crystal; system; method; remark; result
amorphous In-Ga-Zn-O (In:Ga:Zn = 2:3:1); "Ga atom (with a share of the trapped electrons; neighbours O at 1.87, 1.87 and 1.89 Å; nearest metal Ga at 2.64 Å; 1.59 Å from the defect) at an O vacancy (charge 0; the missing O was bonded to 1 In and 2 Ga; nearest metals Ga at 1.6 Å, Ga at 1.6 Å, In at 2.3 Å, Ga at 3.5 Å and Ga at 3.8 Å)"; r²SCAN; "such values missed their lab check; a learned potential made the glass"; "⁷¹Ga quadrupole coupling constant (C_Q) -6.5 MHz; quadrupolar asymmetry 0.44"
amorphous gallium-zinc oxide (1:5 Ga:Zn); "Ga atom (bonded to 4 O; 3.41 Å from the defect) at interstitial H (charge -1; as H on metal; nearest metals Zn at 1.7 Å, Zn at 1.8 Å, Zn at 2.9 Å, Zn at 3.0 Å and Ga at 3.1 Å)"; HSE06 on r2SCAN geometries; "such values missed their lab check; a learned potential made the glass; usually not the lowest form at this charge"; ⁷¹Ga quadrupole coupling constant (C_Q) 17.1 MHz
amorphous In-Ga-Zn-O (In:Ga:Zn = 1:3:2); "Ga atom (bonded to 4 O; 2.30 Å from the defect) at an O vacancy with one H 3.9 Å away (charge -1; as H on metal; the missing O was bonded to 2 Ga and 1 Zn; the metals nearest to the vacant site are Zn at 1.2 Å, Ga at 1.8 Å, Ga at 2.2 Å, Zn at 3.1 Å and Zn at 3.6 Å)"; r²SCAN; "such values missed their lab check; a learned potential made the glass; metals trap two of the electrons, and in HSE06 such forms are almost never as stable as charge +1; includes a lasting rearrangement of the glass"; "⁷¹Ga quadrupole coupling constant (C_Q) 13.7 MHz; quadrupolar asymmetry 0.47"
amorphous indium-gallium oxide (1:5 In:Ga); Ga atom (bonded to 4 O at 1.83 to 1.91 Å), defect-free, quenched sample 4; r2SCAN with semicore states; "such values missed their lab check; a learned potential made the glass"; ⁷¹Ga quadrupole coupling constant (C_Q) -20.1 MHz
amorphous In-Ga-Zn oxide (In:Ga:Zn = 3:1:1); "Ga atom (bonded to 4 O; 3.00 Å from the defect) at interstitial H (charge +1; as a hydroxyl; nearest metals Zn at 2.4 Å, Zn at 2.4 Å, In at 2.7 Å, In at 2.9 Å and Ga at 3.0 Å)"; r²SCAN; "such values missed their lab check; a learned potential made the glass"; "⁷¹Ga quadrupole coupling constant (C_Q) 21.6 MHz; quadrupolar asymmetry 0.80"
amorphous indium-gallium oxide (2:1 In:Ga); "Ga atom (bonded to 4 O; 3.62 Å from the defect) at an O vacancy holding one H (charge +1; as H on metal; the missing O was bonded to 4 In; nearest metals In at 2.2 Å, In at 2.2 Å, In at 2.5 Å, In at 2.6 Å and Ga at 3.6 Å)"; r²SCAN; "such values missed their lab check; a learned potential made the glass"; "⁷¹Ga quadrupole coupling constant (C_Q) 21.1 MHz; quadrupolar asymmetry 0.14"
amorphous gallium-zinc oxide (2:1 Ga:Zn); "Ga atom (bonded to 4 O; 3.76 Å from the defect) at interstitial H (charge +1; as a hydroxyl; nearest metals Ga at 2.3 Å, Ga at 2.4 Å, Ga at 2.6 Å, Ga at 3.3 Å and Ga at 3.3 Å)"; LAK on r2SCAN geometries; "such values missed their lab check; a learned potential made the glass; the sign means little, as η is near 1"; ⁷¹Ga quadrupole coupling constant (C_Q) -16.7 MHz
amorphous-phase Ga2O3; "Ga atom (bonded to 4 O; to 5 O without the defect; 2.95 Å from the defect) at interstitial H (charge +1; as a hydroxyl; nearest metals Ga at 2.4 Å, Ga at 2.5 Å, Ga at 2.5 Å, Ga at 2.6 Å and Ga at 3.0 Å)"; r²SCAN; "such values missed their lab check; a learned potential made the glass"; "⁷¹Ga quadrupole coupling constant (C_Q) -18.4 MHz; quadrupolar asymmetry 0.85"
amorphous gallium-zinc oxide (5:1 Ga:Zn); "Ga atom (bonded to 5 O; 3.84 Å from the defect) at an O vacancy holding one H (charge +1; as H on metal; the missing O was bonded to 2 Ga and 1 Zn; nearest metals Ga at 1.6 Å, Zn at 2.3 Å, Ga at 2.8 Å, Ga at 2.8 Å and Ga at 3.2 Å)"; r²SCAN; "such values missed their lab check; a learned potential made the glass"; "⁷¹Ga quadrupole coupling constant (C_Q) -11.1 MHz; quadrupolar asymmetry 0.33"
amorphous Ga-Zn oxide (Ga:Zn = 1:1); Ga atom (bonded to 4 O at 1.81 to 1.89 Å) (the lower in coupling of 2 such), defect-free, quenched sample 5; LAK on r2SCAN geometries; "such values missed their lab check; a learned potential made the glass"; ⁷¹Ga quadrupole coupling constant (C_Q) -14.6 MHz
amorphous indium-gallium oxide (1:1 In:Ga); "Ga atom (bonded to 4 O; 3.19 Å from the defect) at an O vacancy with one H 2.5 Å away (charge -1; as H on metal; the missing O was bonded to 3 In; the metals nearest to the vacant site are In at 1.6 Å, In at 1.9 Å, In at 2.2 Å, Ga at 3.2 Å and In at 3.5 Å)"; HSE06 on r2SCAN geometries; "such values missed their lab check; a learned potential made the glass; metals trap two of the electrons, and in HSE06 such forms are almost never as stable as charge +1"; ⁷¹Ga quadrupole coupling constant (C_Q) 20.3 MHz
amorphous indium-gallium oxide (1:2 In:Ga); "Ga atom (bonded to 4 O; to 5 O without the defect; 2.19 Å from the defect) at an O vacancy holding one H (charge +1; as H on metal; the missing O was bonded to 3 Ga; nearest metals Ga at 1.7 Å, Ga at 1.9 Å, Ga at 2.2 Å, In at 3.2 Å and Ga at 3.7 Å)"; r²SCAN; "such values missed their lab check; a learned potential made the glass; includes a lasting rearrangement of the glass"; "⁷¹Ga quadrupole coupling constant (C_Q) -17.0 MHz; quadrupolar asymmetry 0.54"
amorphous In-Ga-Zn oxide (In:Ga:Zn = 2:1:3); "Ga atom (bonded to 4 O; 2.67 Å from the defect) at interstitial H (charge -1; as a hydroxyl; nearest metals Zn at 2.5 Å, Zn at 2.5 Å, In at 2.7 Å, Ga at 2.7 Å and Zn at 3.2 Å)"; LAK on r2SCAN geometries; "such values missed their lab check; a learned potential made the glass; it may ionize in a larger cell; metals trap two of the electrons, and in HSE06 such forms are almost never as stable as charge +1"; ⁷¹Ga quadrupole coupling constant (C_Q) -23.8 MHz
amorphous In-Ga-Zn-O (In:Ga:Zn = 1:2:1); "Ga atom (bonded to 4 O; 3.33 Å from the defect) at interstitial H (charge -1; as a hydroxyl; nearest metals Zn at 2.3 Å, Ga at 2.6 Å, In at 2.7 Å, In at 2.7 Å and In at 2.8 Å)"; r²SCAN; "such values missed their lab check; a learned potential made the glass; metals trap two of the electrons, and in HSE06 such forms are almost never as stable as charge +1; includes a lasting rearrangement of the glass; the sign means little, as η is near 1"; "⁷¹Ga quadrupole coupling constant (C_Q) 16.4 MHz; quadrupolar asymmetry 0.94"
amorphous In-Ga-Zn-O (In:Ga:Zn = 10:1:1); "Ga atom (bonded to 4 O; 3.39 Å from the defect) at interstitial H (charge -1; as H on metal; nearest metals Zn at 1.9 Å, Ga at 2.0 Å, In at 2.1 Å, In at 3.1 Å and In at 3.1 Å)"; HSE06 on r2SCAN geometries; "such values missed their lab check; a learned potential made the glass; usually not the lowest form at this charge"; ⁷¹Ga quadrupole coupling constant (C_Q) -20.1 MHz
amorphous In-Ga-Zn-O (In:Ga:Zn = 2:1:1); "Ga atom (bonded to 4 O; to 5 O without the defect; 2.37 Å from the defect) at an O vacancy (charge +2; the missing O was bonded to 3 In and 1 Ga; nearest metals In at 2.2 Å, In at 2.3 Å, Ga at 2.4 Å, In at 2.5 Å and In at 3.3 Å)"; LAK on r2SCAN geometries; "such values missed their lab check; a learned potential made the glass; the sign means little, as η is near 1"; ⁷¹Ga quadrupole coupling constant (C_Q) -14.4 MHz
amorphous In-Ga-Zn oxide (In:Ga:Zn = 1:1:2); "Ga atom (bonded to 5 O; to 4 O without the defect; 3.52 Å from the defect) at an O vacancy with one H 4.8 Å away (charge -1; as H on metal; the missing O was bonded to 1 In and 2 Zn; the metals nearest to the vacant site are In at 1.4 Å, Zn at 2.0 Å, Zn at 2.5 Å, Zn at 3.1 Å and Zn at 3.3 Å)"; HSE06 on r2SCAN geometries; "such values missed their lab check; a learned potential made the glass; metals trap two of the electrons, and in HSE06 such forms are almost never as stable as charge +1"; ⁷¹Ga quadrupole coupling constant (C_Q) -12.0 MHz
amorphous In-Ga-Zn-O (In:Ga:Zn = 4:1:1); "Ga atom (with a share of the trapped electrons; neighbours O at 1.85, 1.87 and 1.90 Å; nearest metal In at 2.79 Å; 1.66 Å from the defect) at an O vacancy with one H 3.7 Å away (charge -1; as H on metal; the missing O was bonded to 4 In; the metals nearest to the vacant site are Ga at 1.7 Å, In at 1.7 Å, In at 1.8 Å, In at 3.2 Å and Zn at 3.6 Å)"; HSE06 on r2SCAN geometries; "such values missed their lab check; a learned potential made the glass; it may ionize in a larger cell; metals trap two of the electrons, and in HSE06 such forms are almost never as stable as charge +1; the sign means little, as η is near 1"; "⁷¹Ga quadrupole coupling constant (C_Q) 10.1 MHz; quadrupolar asymmetry 0.91"
amorphous In-Ga-Zn-O (In:Ga:Zn = 1:4:1); "Ga atom (bonded to 4 O; 3.77 Å from the defect) at interstitial H (charge +1; as a hydroxyl; nearest metals Ga at 2.3 Å, Ga at 2.6 Å, In at 2.7 Å, Zn at 3.0 Å and Ga at 3.2 Å)"; LAK on r2SCAN geometries; "such values missed their lab check; a learned potential made the glass"; ⁷¹Ga quadrupole coupling constant (C_Q) 16.0 MHz
amorphous In-Ga-Zn-O (In:Ga:Zn = 1:3:6); "Ga atom (bonded to 4 O; 3.68 Å from the defect) at an O vacancy holding one H (charge +1; as H on metal; the missing O was bonded to 1 Ga and 2 Zn; nearest metals Zn at 1.8 Å, Ga at 1.8 Å, Ga at 2.8 Å, Zn at 2.9 Å and Zn at 3.4 Å)"; r²SCAN; "such values missed their lab check; a learned potential made the glass"; "⁷¹Ga quadrupole coupling constant (C_Q) 16.7 MHz; quadrupolar asymmetry 0.71"
amorphous In-Ga-Zn-O (In:Ga:Zn = 3:2:1); "Ga atom (neighbours O at 1.83, 1.83 and 1.84 Å; H at 1.57 Å; nearest metal Ga at 2.96 Å; 1.57 Å from the defect) at interstitial H (charge -1; as H on metal; nearest metals Ga at 1.6 Å, Zn at 1.8 Å, Ga at 2.9 Å, Ga at 3.2 Å and In at 3.4 Å)"; HSE06 on r2SCAN geometries; "such values missed their lab check; a learned potential made the glass; usually not the lowest form at this charge"; "⁷¹Ga quadrupole coupling constant (C_Q) -12.1 MHz; quadrupolar asymmetry 0.77"
amorphous-phase InGaZnO4; "Ga atom (bonded to 4 O; 3.26 Å from the defect) at interstitial H (charge -1; as H on metal; nearest metals Ga at 1.7 Å, Zn at 1.7 Å, Zn at 2.7 Å, Ga at 3.3 Å and Ga at 3.3 Å)"; r²SCAN; "such values missed their lab check; a learned potential made the glass; usually not the lowest form at this charge; includes a lasting rearrangement of the glass"; "⁷¹Ga quadrupole coupling constant (C_Q) 10.0 MHz; quadrupolar asymmetry 0.73"
amorphous In-Ga-Zn-O (In:Ga:Zn = 1:1:4); "Ga atom (bonded to 4 O; 3.56 Å from the defect) at interstitial H (charge -1; as H on metal; nearest metals Zn at 1.6 Å, Zn at 1.8 Å, Zn at 2.7 Å, Zn at 3.0 Å and Ga at 3.1 Å)"; LAK on r2SCAN geometries; "such values missed their lab check; a learned potential made the glass; usually not the lowest form at this charge"; ⁷¹Ga quadrupole coupling constant (C_Q) -11.9 MHz
amorphous In-Ga-Zn-O (In:Ga:Zn = 2:1:2); "Ga atom (bonded to 4 O; 3.86 Å from the defect) at an O vacancy holding one H (charge +1; as H on metal; the missing O was bonded to 1 In, 1 Ga and 1 Zn; nearest metals Ga at 1.7 Å, In at 2.3 Å, Zn at 2.4 Å, In at 3.3 Å and Zn at 3.3 Å)"; r²SCAN; "such values missed their lab check; a learned potential made the glass"; "⁷¹Ga quadrupole coupling constant (C_Q) 27.0 MHz; quadrupolar asymmetry 0.12"